vanadium disilicide [P6222], Cu on the Si site (Cu_Si)
functional: RPBE + defect scattering theory
remark: not checked against measurements; only the initial slope, as a whole at.% may add far less
Tr(Δρ0)/(3c) (c → 0): 34.8 μΩ cm per at.%

Si-Si bond cleavage in Si(OH)2F-SiH3 (a cluster model of silicon) by F⁻ in aqueous solution, 3 further explicit waters, etchant at 1 mol/L, associative path
functional: PBE0-D3(BJ)/SMD//B3LYP-D4
remark: this method missed its lab check; the change with temperature is unreliable
decadic logarithm of the Eyring–Polanyi rate per bond in s⁻¹ at 80 °C with etchant at 1 mol dm⁻³: 3.2

the reaction MoO2(CH3C(O)CHC(CH2)O)(acac)* → MoO2(acac)* + CH3C(O)CHC(CH2)O* on Mo(321), acac: acetylacetonate
functional: harmonic transition-state theory on optB88-vdW//rev-vdW-DF2
remark: the same calculation in rev-vdW-DF2 missed its lab check on barriers; the barrier may be far too high, as the path may not begin at the reactant's lowest pose; an earlier saddle may be higher
log₁₀ of the forward rate constant kf (s⁻¹) at 200 °C: 7.7
log₁₀ of the forward rate constant kf (s⁻¹) at 300 °C: 8.7
log₁₀ of the forward rate constant kf (s⁻¹) at 400 °C: 9.5
lg(k_rev/s⁻¹) at 300 °C, site-normalised, unit coverages: -0.6

a-InGaZnO4 at a low density of 5.53 g/cm³, O atom (bonded to 2 In and 2 Zn; 2.90 Å from the defect) at interstitial H (charge +1; as a hydroxyl; nearest metals Ga at 2.4 Å, In at 2.7 Å, Ga at 2.8 Å, Zn at 2.9 Å and Ga at 2.9 Å)
functional: LAK on r2SCAN geometries
remark: such values missed their lab check; a learned potential made the glass
electric quadrupole coupling constant C_Q of the O-17 nucleus: -3.85 MHz

bixbyite diindium trioxide [Ia-3], Re on the In site (Re_In), in its lowest form at each charge
functional: HSE06 hybrid DFT
remark: the supercell may bias an open shell's anisotropy; not checked against measurements
ΔEf (q = +1, EF = E_VBM) at a hydrostatic volume change ΔV/V0 = -1.5%: -66 meV
ΔEf (q = +1, EF = E_VBM) at a hydrostatic volume change ΔV/V0 = +1.5%: 65 meV
change in defect formation energy at -2% biaxial strain in the (001) plane, most favorable orientation, charge state +1, Fermi level at the VBM: -54 meV
change in defect formation energy at +2% biaxial strain in the (001) plane, most favorable orientation, charge state +1, Fermi level at the VBM: 120 meV
strain-induced shift in formation energy for the lowest-energy defect orientation, uniaxial stress along [110], -1% strain, q = +1, EF = E_VBM: -10 meV
strain-induced shift in formation energy for the lowest-energy defect orientation, uniaxial stress along [110], +1% strain, q = +1, EF = E_VBM: 16 meV

α-cristobalite SiO2(101) at a single-silanol coverage of 4.9 groups/nm², etch step (*O)3SiCl + HF(g) + H2O(g) → (*O)2SiClF + *OH + H2O(g) (HF breaking the Si-O back bond, with H2O as the proton's relay), 1.63 nm² cell
functional: r2SCAN+rVV10
slab HOMO energy vs. vacuum after reaction, with any gas-phase product removed: -8.13 eV
slab LUMO energy vs. vacuum after reaction, with any gas-phase product removed: -1.50 eV
outward surface dipole change per cell from before to after the step, with any gas-phase product removed: 0.17 e Å

the gas-phase dissociation HfF4(thf)⁺ (in loosely held pieces) → HfF4⁺ + THF, thf: tetrahydrofuran
functional: ωB97M-V//ωB97X-D3(BJ)
remark: not checked against measurements
ΔE_diss(0 K): 5.07 eV

SiClF2* → SiF2* + Cl* on the Si-terminated C54-TiSi2(111) surface
functional: r2SCAN+rVV10//rev-vdW-DF2
remark: not checked against measurements
ΔE of reaction with adsorbates at infinite separation: 0.24 eV

the aqueous cleavage of the Si-N bond of Si(NH2)2F-NHSiH3 (a cluster model of silicon nitride) by F⁻, 2 further explicit waters, etchant at 1 mol/L, associative path
functional: LC-ωPBE-D3(BJ)/SMD//B3LYP-D4
remark: this method missed its lab check; ωB97M-V's Si-N barriers are far below those from measured etch rates
activation free energy at 25 °C (largest rise from the reactants or any earlier minimum, on or off the pathway): 77.4 kJ/mol
decadic logarithm of the Eyring–Polanyi rate per bond in s⁻¹ at 25 °C with etchant at 1 mol dm⁻³: -0.8

zinc-blende Ge0.5Si0.5, Bi on the Si site (Bi_Si), with the pure elements as reservoirs
functional: HSE06 hybrid DFT
remark: not checked against measurements
formation energy for EF in the middle of the band gap: 1.29 eV
equilibrium charge state for a mid-gap Fermi level: 1 e
formation energy at the VBM for charge state +1: 0.74 eV

the reaction Co(EtCp)2(g) + 4 SiH3Cl(g) → CoSi2(s) + 2 cyclo[C(CHCH3)CHCHCHCH](g) + 2 SiCl2(g) + 7 H2(g)
functional: r2SCAN+rVV10//rev-vdW-DF2
remark: this method missed its lab check, putting depositions too far uphill
E_elec(products) − E_elec(reactants): 4.09 eV
Gibbs free energy of reaction at 200 °C and 1 bar partial pressure of each gas: -0.10 eV
Gibbs free energy of reaction at 300 °C and 1 bar partial pressure of each gas: -0.85 eV
Gibbs free energy of reaction at 400 °C and 1 bar partial pressure of each gas: -1.61 eV

elementary reaction Ir(acac)3(ads) → Ir(acac)2(ads) + acac(ads) on the Ir(211) surface, acac: acetylacetonate
functional: harmonic transition-state theory on RPBE//rev-vdW-DF2
remark: DFT didn't follow the whole path
log₁₀ of the forward rate constant kf (s⁻¹) at 200 °C: -2.0
log₁₀ of the forward rate constant kf (s⁻¹) at 300 °C: 0.7
log₁₀ of the forward rate constant kf (s⁻¹) at 400 °C: 2.7
lg(k_rev/s⁻¹) at 300 °C, site-normalised, unit coverages: -22.7
log10 of the reactive sticking coefficient at 300 °C: -17.9